Computed values

Formula & Symmetry & System & Method & Result & measured \\
\hline
MgCd4O5 & C2/m & - & r2SCAN meta-GGA & ε$_{∞}$ (r2SCAN) 5.17 & - \\
(112) Ga$_{3}$Cu$_{2}$Hf$_{2}$ surface & Cmcm & - & r2SCAN meta-GGA & surface formation energy 1.62 J m⁻² & - \\
TaRuSr$_{2}$O$_{6}$ & P2$_{1}$/c & - & r2SCAN meta-GGA & cell volume per atom 12.6 Å³ per atom & - \\
(0001) Ti$_{5}$PdMg$_{6}$Br$_{36}$ surface & P321 & - & r2SCAN meta-GGA & surface formation energy 0.03 J m⁻² & - \\
Sn$_{16}$NiMg$_{14}$SiP$_{32}$ & P1 & - & r2SCANh & net magnetic moment μ 0.00 μ_B/atom & - \\
ZnSi$_{4}$N$_{4}$ & P2$_{1}$/c & - & HSE06 hybrid DFT & calculated smallest valence-to-conduction band separation at the same k-point 1.25 eV & - \\
Sn$_{3}$Mg$_{7}$BiLiO$_{16}$ & P1 & - & HSE06 hybrid DFT & calculated band gap E$_{g}$ 3.05 eV & - \\
PbNi$_{4}$Ta & Cmcm & - & r2SCAN meta-GGA & heat of formation -0.19 eV/atom & - \\
FeTi2N3 & P21/m & - & r2SCAN meta-GGA & net magnetic moment μ 0.00 μ_B/atom & - \\
GaP2O2N3 & Pbam & - & HSE06 hybrid DFT & calculated smallest valence-to-conduction band separation at the same k-point 4.60 eV; calculated band gap in the presence of spin-orbit coupling 4.59 eV & - \\
high-temperature BaSiO$_{3}$ & - & fluorine-on-oxygen substitution & the study of a defect in HSE06 (with r2SCAN's lattice and size correction) & HSE06 dopant donor ionization energy E$_{C}$ − E$_{D}$ 1.68 eV; HSE06 defect acceptor level above the VBM 4.70 eV; HSE06-calculated depth ΔE of the deepest defect level from the closer of E$_{c}$ and E$_{v}$ 1.68 eV & - \\
(10$\bar{1}$) GaBa$_{2}$GeN surface & P2$_{1}$/m & - & r2SCAN+rVV10 & surface formation energy 0.74 J m⁻² & - \\
Mg$_{2}$Ba$_{8}$Li$_{6}$NF$_{23}$ & Immm & - & r2SCAN meta-GGA & cell volume per atom 13.1 Å³ per atom & - \\
LiMgNiZn3 & P63mc & - & HSE06 hybrid DFT & cell volume per atom 15.1 Å³ per atom & - \\
Sr6LaPd17 & R3m & - & r2SCAN meta-GGA & heat of formation -0.64 eV/atom & - \\
In3GaO6 & Pna21 & - & r2SCAN meta-GGA & heat of formation -1.87 eV/atom & - \\
YAgO2 & R-3m & Sr on Y's site & r2SCAN, against HSE06's band edges & acceptor transition level of the dopant relative to the valence-band maximum 0.52 eV; deepest defect transition level, from the nearer of the VBM and CBM 0.52 eV & - \\
ZnSe & Pnnm & - & r2SCAN+rVV10 & average surface energy γ$_{avg}$ of the Wulff particle 0.55 J m⁻²; ECS flatness 1.19; crystal elongation from the Wulff construction 1.46; E$_{f}$ of a 5 nm nanoparticle -0.708 eV/atom & ZnSe (F-43m): surface energy 0.6 J/m² ((110) face, fracture energy, fracture experiments) \\
BeZn$_{2}$CdTe$_{4}$ & Pmn2$_{1}$ & hydrogen interstitial & r2SCAN+rVV10, against HSE06's band edges & donor level below the CBM 1.69 eV; acceptor energy level E$_{A}$ measured from the top of the valence band 0.85 eV; deepest defect transition level, from the nearer of the VBM and CBM 0.85 eV; formation energy of H_i⁺ at the VBM 1.26 eV & - \\
V$_{4}$SrNa$_{2}$O$_{12}$ & P4/nbm & - & HSE06 hybrid DFT & calculated smallest valence-to-conduction band separation at the same k-point 4.58 eV; calculated band gap in the presence of spin-orbit coupling 4.58 eV & - \\
V$_{2}$Li$_{4}$O$_{7}$ & P2$_{1}$2$_{1}$2$_{1}$ & - & r2SCAN meta-GGA & cell volume per atom 12.2 Å³ per atom & - \\
Ge$_{3}$SiO$_{8}$ & I$\bar{4}$2m & - & r2SCAN meta-GGA & heat of formation -1.91 eV/atom & - \\
(001) Pd$_{5}$La$_{2}$Si$_{2}$ surface & P4/mmm & - & r2SCAN meta-GGA & vacuum work function 2.45 eV & - \\
In$_{6}$Ag$_{2}$Ni & P$\bar{3}$m1 & - & DFT (PBEsol) & density 8.10 g/cm^3; decomposition energy ΔE$_{d}$ (compound minus competing phases) 30 meV/atom; N(E$_{F}$) 0.38 per eV per atom & - \\
potassium metatitanate & Cc & (201) facet & r2SCAN meta-GGA & surface formation energy 0.58 J m⁻² & - \\
Pd$_{5}$S$_{2}$ & C2/c & - & r2SCAN meta-GGA & K$_{0}$ 133 GPa & - \\
Al$_{2}$ZnSiN$_{4}$ & Pc & - & r2SCAN meta-GGA & K$_{0}$ 212 GPa & - \\
NiLa$_{2}$BaO$_{5}$ & P4/nmm & - & r2SCAN+U & net magnetic moment μ 0.00 μ_B/atom & - \\
CoLi$_{5}$N$_{3}$ & Pmmn & neutral nitrogen monovacancy, N-rich conditions & r2SCAN meta-GGA & defect formation energy 0.58 eV & - \\
Y3CuSnS7 & P63 & (10-10) surface & r2SCAN meta-GGA & surface formation energy 0.58 J m⁻² & - \\
InCaGe$_{2}$Te$_{4}$ & R$\bar{3}$m & - & r2SCAN meta-GGA & K$_{0}$ 47 GPa & - \\
TaSbO$_{4}$ & Pbcn & - & r2SCAN meta-GGA & heat of formation -2.29 eV/atom & - \\